Computed values

1. amorphous In-Ga oxide (In:Ga = 2:1), In atom (with a share of the trapped electrons; neighbours O at 2.19, 2.22, 2.28 and 2.42 Å; nearest metal Ga at 2.94 Å; 1.74 Å from the defect) at an O vacancy (charge 0; the missing O was bonded to 3 In; nearest metals In at 1.7 Å, In at 2.0 Å, In at 2.2 Å, In at 3.2 Å and In at 3.3 Å): HSE06 on r²SCAN geometries (remark: such values missed their lab check, which had only other elements; a learned potential made the glass) nuclear quadrupole interaction constant C_Q(¹¹⁵In) -243 MHz, quadrupolar asymmetry 0.70
2. amorphous phase of In-Ga-Zn-O with 1:4:1 cation stoichiometry, 11 O atoms (those within 4 Å of the defect) at an O vacancy (charge +2; the missing O was bonded to 2 In and 1 Ga; nearest metals In at 2.3 Å, Ga at 2.7 Å, In at 2.8 Å, Ga at 3.1 Å and Ga at 3.3 Å): r2SCAN (remark: not checked against measurements; a learned potential made the glass; without the cell's charged background, about 0.2 eV higher per unit of positive charge) mean initial-state chemical shift in O 1s binding energy with respect to the same sites in the defect-free host 0.03 eV
3. wurtzite AlN (space group P63mc), Sc on Al's site next to a vacancy of N, charge -1, spin 1, about Cs symmetry, nucleus: Al with 4 N at 1.86 to 1.93 Å, 3.05 Å from the atom with the most spin: PBEsol on HSE06 geometries ²⁷Al quadrupolar coupling constant 3.36 MHz, net spin within the atom's Voronoi cell 0.047 electrons
4. MgZnO2 (Pmc21) with Hf on 12.5% of the Zn sites (2.6×10²¹ cm⁻³), ordered alloy, periodic array of neutral dopants, at the undoped r2SCAN lattice, no spin-orbit coupling: HSE06 on r²SCAN geometries (remark: not checked against measurements; the host is distorted throughout the cell; one dopant per cell can't show mixed charge states) no. of free carriers per dopant (host conduction or valence band) 0.00
5. monoclinic hafnium(IV) oxide, Si dopant on a Hf site complexed with a Lu dopant on a Hf site (Si_Hf–Lu_Hf), charge 0, spin 1/2, about C1 symmetry, nucleus: Hf with 7 O at 2.02 to 2.27 Å, 2.12 Å from the atom with the most spin: HSE06 (remark: a lower, rearranged state exists; the isotropic part lacks core polarization) Hf-177 isotropic HFCC -22.1 MHz, ¹⁷⁷Hf anisotropic hyperfine parameter b (A∥ = a + 2b) 0.77 MHz
6. ScCl3⁻ formation by DEA to ScCl3·THF with loss of THF in the gas phase, thf: tetrahydrofuran: ωB97M-V//ωB97X-D3(BJ) (remark: not checked against measurements) thermodynamic threshold (T = 0 K) -0.25 eV
7. wurtzite ZnO with Be on 25% of the cation sites, (0001) film at -3% biaxial strain, one quasi-random Zn36Be12O48 cell, lowest unconstrained path found for polarization reversal in 48 formula units: HSE06 on r²SCAN+rVV10 geometries theoretical Eg (at the transition state) 3.35 eV
8. the transition state of the gas-phase abstraction Mo((CH3)3CN)2Cl2 + CH3 → Mo((CH3)3CN)2Cl + CH3Cl, doublet path: ωB97X-D3(BJ) magnitude of ν_imag 825 1/cm, d(Mo–C) of the additional bond between the reactants 3.54 Å, order of the additional molybdenum-carbon bond between the two reacting species from Mayer analysis 0.16, Σq_Hirshfeld (atoms of reactant 1) -0.07 e, net spin population on the first reactant fragment 0.54
9. amorphous SiO2 with 4.1 OH/nm², band of the bend of OH bonded to Si (mixed with the Si-O stretch of OH bonded to Si; motion of the slab's own bonds; one mode per cell) at the reacting site after the step O-H* + SiHCl3 → O-SiHCl2* + HCl, slab model with a cell area of 1.5 nm²: PBEsol (remark: not checked against measurements; one small patch, and a learned potential made the glass; the product may have lower forms) out-of-plane IR intensity per cell 64 km/mol
10. transition state for diffusion of O into the N-terminated ε-TaN(10-11) surface, the weakest-bound atom of a 9.5 O atoms/nm² adlayer (8 per cell), others kept on the surface, between its most stable site within 2.15 Å below the surface and that 2.15–4.3 Å deep: rev-vdW-DF2 (remark: the layer reconstructs the surface, and other reconstructions may be lower; a whole plane shifted sideways, so it may depend on the slab's size; the saddle leads to a state with a displaced host atom) vibrational wavenumber of O in the frozen host (lower of two modes normal to the path) 606 1/cm, ν⊥(O) (higher of two modes perpendicular to the path, fixed host) 768 1/cm
11. a-In-Ga-O (cation ratio In:Ga = 1:5), O atom (bonded to 3 Ga; 3.41 Å from the defect) at an O vacancy (charge 0; the missing O was bonded to 3 Ga; nearest metals Ga at 1.4 Å, Ga at 1.7 Å, Ga at 2.8 Å, Ga at 3.1 Å and Ga at 3.3 Å): LAK on r²SCAN geometries (remark: such values missed their lab check; a learned potential made the glass; includes a lasting rearrangement of the glass) ¹⁷O quadrupole coupling C_Q (eQV_zz/h) 3.09 MHz
12. cubic diamond (carbon), Ag interstitial defect (Ag_i): DD-RSH-CAM (remark: a lower state may be missing; not converged with the cell's size; less sure for a partly filled d or f shell; this method missed its lab check) acceptor level (0/-) above Ev 3.05 eV, acceptor level (0/-) below Ec 2.51 eV
13. pristine copper (100) substrate, surface Cu atom (bonded to 8 Cu, and to O of the adsorbate; 0.1 Å above the adsorbate-free surface's top heavy atom; one of 2 alike) beside intact adsorbed hexafluoroacetylacetone (enol), surface concentration Γ = 0.99 nm⁻²: r²SCAN ΔSCF on r²SCAN+rVV10 geometries (remark: its lab check passed, but had no case like this) Cu 2p3/2 core-level binding energy (CLBE, Fermi-level reference, aligned to one measured peak) 932.33 eV, Cu 2p3/2 BE shift from the substrate signal -0.47 eV, Cu 2p3/2 core-level shift excluding final-state screening, relative to the same line of the substrate -0.62 eV, relaxation contribution to the Cu 2p3/2 chemical shift with respect to the substrate peak 0.15 eV
14. a single Ti adatom on Co(0001) under 3% of biaxial tension: RPBE (remark: the same calculation in r2SCAN+rVV10 missed its lab check on metal adatoms) Ead, free-atom reference (negative for exothermic adsorption) -4.809 eV
15. thermal ALD of MoSi2 on Mo/Si-terminated tetragonal MoSi2(110) from Mo(PF3)6, then SiH3N(CH3)2, doses: 10 Pa for 2 s then 100 Pa for 10 s, with 5 s purges: a mean-field microkinetic model on rev-vdW-DF2 (worse than guessing on published processes) (remark: this model missed its lab check; no growth of MoSi2, with solid SiC favoured; that may be false, as this functional puts deposition too far uphill) net Mo GPC at 100 °C 0.00 atoms/nm², net Si GPC at 100 °C 0.00 atoms/nm²
16. Ni2Si (space group Pnma), Pd migration by the vacancy mechanism, on Ni's site, paired with a vacancy of Ni, axes b < a < c, rich limits set by the pure elements or spontaneous vacancies, ignoring other compounds: r2SCAN (remark: this method missed its lab check; diffusion in real samples may be far faster) Q with thermal equilibrium vacancies (Ni-rich limit) 2.43 eV, Q with thermal equilibrium vacancies (Si-rich limit) 1.64 eV
17. pristine molybdenum (110) substrate, C atom (in C2H6Al; bonded to 3 H and Al, and to Mo of the surface) of the adsorbed product of the step AlHMe2 → AlMe2* + H*, surface concentration Γ = 0.89 nm⁻²: RPBE ΔSCF on r²SCAN+rVV10 geometries (remark: not checked against measurements; the product may have lower forms) core-level C 1s binding-energy shift (relative to C bonded to 3 H and Al in gaseous AlHMe2, after adding the adsorbate-free surface's work function) -1.77 eV
18. F on O's site in amorphous In-Ga-Zn oxide (In:Ga:Zn = 1:1:2): HSE06 (relaxed in HSE06) (remark: a learned potential made the glass; not checked against measurements; a lower hop is often missed; one hop doesn't show how mobile it is; the sites that gave a value needn't be typical) site-to-site σ of the lowest single-hop barrier, F moving in charge state +1 0.46 eV
19. single Mg adatom at a square-microfacet (A-type) step on the Ru(0001) surface: transition-state theory on RPBE with PBEsol's prefactor (remark: the same calculation in r2SCAN+rVV10 missed its lab check on barriers) Γ_hop per path for step descent at 25 °C 2.8e+08 s⁻¹, Γ_hop per path for step descent at 100 °C 1.7e+09 s⁻¹, Γ_hop per path for step descent at 250 °C 1.3e+10 s⁻¹, Γ_hop per path for step descent at 400 °C 4e+10 s⁻¹
20. diffusion of the interstitial H along the coincidence interface of Si-terminated CoSi2(111) with Ti(0001), matched at 7:12 surface cells, rotated by 10.9°, Ti strained by -2.2% and -2.2%: RPBE (remark: the same calculation in r2SCAN missed its lab check; an idealized interface; the defect probably lies lower away from the interface; not relaxed in its magnetic state; the interface was relaxed in a higher electronic state) defect segregation energy with respect to bulk CoSi2 (negative = bound) -1.37 eV
21. an interstitial O2 molecule in amorphous In-Ga-Zn oxide (In:Ga:Zn = 2:1:1), at a site beside a void where it rests at charge 0 as a triplet O2 molecule, with O bonded to In at 2.56 Å, and O bonded to no metal, Fermi level at the conduction band minimum, against O2 gas: HSE06 (remark: a learned potential made the glass; not checked against measurements, and a related check on crystals missed; without dispersion; one site in one model) charged-state formation energy (q = 0) 1.10 eV, charged-state formation energy (q = -1) 0.32 eV, charged-state formation energy (q = -2) -0.18 eV
22. 4H-carborundum, P dopant on a Si site complexed with a Be dopant on a Si site (P_Si–Be_Si), most stable geometry for each charge state: HSE06 (remark: not checked against measurements) change in defect formation energy at -1.5% volumetric strain under hydrostatic deformation, charge state -1, Fermi level at the VBM -84 meV, change in defect formation energy at +1.5% volumetric strain under hydrostatic deformation, charge state -1, Fermi level at the VBM 77 meV, strain-induced shift in formation energy under -2% in-plane biaxial strain on (001), q = -1, EF = E_VBM -308 meV, strain-induced shift in formation energy under +2% in-plane biaxial strain on (001), q = -1, EF = E_VBM 75 meV, formation enthalpy change of the defect in charge state -1 with uniaxial loading along [100] to -1% strain, preferred orientation, Fermi energy at the valence-band edge -111 meV, formation enthalpy change of the defect in charge state -1 with uniaxial loading along [100] to +1% strain, preferred orientation, Fermi energy at the valence-band edge -4 meV
23. wz-CdS (P6_3mc) with Ga substituting on 6.25% of the Cd sites, 1.2×10²¹ cm⁻³, ordered doping with neutral centers, lattice parameters constrained to undoped r2SCAN+rVV10 values, excluding spin-orbit coupling: HSE06 on r²SCAN geometries (remark: not checked against measurements) Fermi level relative to the conduction band minimum in the rigid-band model of the undoped host with the same number of electrons 1.377 eV, N(EF) of the undoped host with rigid bands filled to the same electron concentration 2.2e+21 per eV per cm³
24. InP (space group F-43m) doped with 3.1×10²⁰ cm⁻³ Sb occupying 1.56% of the P sublattice, ordered doping with neutral centers, lattice parameters constrained to undoped r2SCAN+rVV10 values, excluding spin-orbit coupling: TASK on r²SCAN geometries (remark: not checked against measurements) no. of free carriers per dopant (host conduction or valence band) 0.00
25. zinc-blende gallium monoarsenide, Te dopant on an As site complexed with Ga on the As site (Te_As–Ga_As), charge -1, atom: As with 4 Ga at 2.43 to 2.48 Å, 4.0 Å from the defect: HSE06 ΔSCF on r²SCAN geometries (remark: such values missed their lab check; one k-point can split like atoms by about 0.3 eV) As 3d core-level shift relative to the perfect crystal -0.41 eV
26. bare InP(110), band of the antisymmetric Mo-O stretch of O bonded to In and Mo (one mode per cell) at the reacting site after the step MoO2Cl2 → MoO2Cl* + Cl*, 1.5 nm² cell: r²SCAN+rVV10 (remark: the product may have lower forms) harmonic vibrational frequency 874 1/cm
27. amorphous phase of In-Ga-Zn-O with 10:1:1 cation stoichiometry, O atom (bonded to 3 In at 2.11 to 2.27 Å), non-defective cell, melt-quench realization 7: r2SCAN (remark: such values missed their lab check; a learned potential made the glass) ¹⁷O quadrupole coupling C_Q (eQV_zz/h) -3.14 MHz, quadrupolar asymmetry 0.89
28. a-Ga-Zn-O (cation ratio Ga:Zn = 1:1), O atom (bonded to 2 Ga and 1 Zn; 1.61 Å from the defect) at interstitial H (charge +1; as a hydroxyl; nearest metals Ga at 2.3 Å, Zn at 2.4 Å, Zn at 2.5 Å, Ga at 2.7 Å and Ga at 2.8 Å): r2SCAN (remark: not checked against measurements; a learned potential made the glass; without the cell's charged background, about 0.2 eV higher per unit of positive charge; with the core hole its sign may differ) ΔEB(O 1s, initial state) with respect to the pristine-film O average 0.28 eV, initial-state chemical shift of the O 1s XPS binding energy from the same atom's defect-free value 0.58 eV
29. ZnTe (space group F-43m) doped with 2.8×10²⁰ cm⁻³ Br occupying 1.56% of the Te sublattice, ordered doping with neutral centers, lattice parameters constrained to undoped r2SCAN+rVV10 values, excluding spin-orbit coupling: TASK on r²SCAN geometries (remark: the same calculation in HSE06 missed its lab check; the sampled k-points may miss some valleys) increase in the optical gap ΔEg,opt (undoped host, equal electron density in jellium) 0.426 eV, optical effective mass m*_opt of the dopant-free host with as many extra electrons and a uniform neutralizing background 0.250 mₑ, unscreened plasma energy ħω_p of the undoped host at the same electron density in jellium 1.24 eV
30. monoclinic zirconium(IV) oxide, Ru dopant on a Zr site (Ru_Zr), charge +2, spin 1, about C1 symmetry, nucleus: O with 1 Ru at 1.99 Å and 2 Zr at 2.12 to 2.13 Å, 1.99 Å from the atom with the most spin: r²SCAN on HSE06 geometries (remark: the ground state is unsure) electric quadrupole interaction constant eQV_zz/h of O-17 -6.05 MHz, net spin within the atom's Voronoi cell 0.045 electrons
31. bimolecular gas-phase exchange HfH3F + BH3 → HfH4 + BH2F: CCSD(T)//ωB97X-D3(BJ) (remark: not checked against measurements) 298 K reaction enthalpy 109.3 kJ mol⁻¹
32. amorphous phase of In-Ga-Zn-O with 5:1:3 cation stoichiometry, O atom (bonded to 2 In and 2 Zn; 3.39 Å from the defect) at an O vacancy with one H 2.5 Å away (charge -1; as H on metal; the missing O was bonded to 3 In and 1 Zn; the metals nearest to the vacant site are In at 1.6 Å, In at 1.8 Å, Zn at 2.7 Å, In at 2.7 Å and In at 3.3 Å): r2SCAN (remark: not checked against measurements; a learned potential made the glass; metals trap two of the electrons, and in HSE06 such forms are almost never as stable as charge +1; without the cell's charged background, about 0.2 eV higher per unit of positive charge; with the core hole its sign may differ) ΔEB(O 1s, initial state) with respect to the pristine-film O average 0.21 eV, initial-state chemical shift of the O 1s XPS binding energy from the same atom's defect-free value -0.12 eV